{"compound": "tetragonal Ti2ReB2", "space_group": "P4/mbm, #127", "method": "PBEsol", "electrical resistivity at 300 K [μΩ·cm]": 9.9}
{"compound": "rhombohedral YNiAl4Ge2", "space_group": "R-3m, #166", "method": "PBEsol", "electrical resistivity at 300 K [μΩ·cm]": 15.5}
{"compound": "orthorhombic LaNi2Al5", "space_group": "Immm, #71", "method": "r2SCAN", "electrical resistivity at 300 K [μΩ·cm]": 11.4}
{"compound": "hexagonal Ba2NiSi3", "space_group": "P-62m, #189", "method": "r2SCAN", "electrical resistivity at 300 K [μΩ·cm]": 53.4}
{"compound": "rhombohedral LuYSb2", "space_group": "R-3m, #166", "method": "PBEsol", "electrical resistivity at 300 K [μΩ·cm]": 17.2}
{"compound": "Hf2GeTe2", "space_group": "P-3m1", "method": "r2SCAN", "electrical resistivity at 300 K [μΩ·cm]": 26.5}
{"compound": "ZrCuSiAs", "space_group": "P4/nmm", "method": "r2SCAN", "electrical resistivity at 300 K [μΩ·cm]": 17.8}
{"compound": "Th3RuAl3Si2", "space_group": "P-62m", "method": "r2SCAN", "electrical resistivity at 300 K [μΩ·cm]": 62.7}
{"compound": "hexagonal SrAuSi", "space_group": "P-6m2, #187", "method": "PBEsol", "electrical resistivity at 300 K [μΩ·cm]": 23.9}
{"compound": "hexagonal KAu2Zn3", "space_group": "P6/mmm, #191", "method": "PBEsol", "electrical resistivity at 300 K [μΩ·cm]": 13.8}
{"compound": "La2IrI", "space_group": "P63/mmc", "method": "PBEsol", "electrical resistivity at 300 K [μΩ·cm]": 46.4}
{"compound": "trigonal Sc4SnN3", "space_group": "P3m1, #156", "method": "PBEsol", "electrical resistivity at 300 K [μΩ·cm]": 15.5}
{"compound": "hexagonal CaPdCd", "space_group": "P-62m, #189", "method": "PBEsol", "electrical resistivity at 300 K [μΩ·cm]": 10.4}
{"compound": "L12 Pt3In", "space_group": "Pm-3m", "method": "r2SCAN", "electrical resistivity at 300 K [μΩ·cm]": 21.0}
{"compound": "cubic Sc3BSb", "space_group": "Pm-3m, #221", "method": "r2SCAN", "electrical resistivity at 300 K [μΩ·cm]": 37.0}
{"compound": "Ca2Cu2Ga", "space_group": "Immm", "method": "r2SCAN", "electrical resistivity at 300 K [μΩ·cm]": 19.4}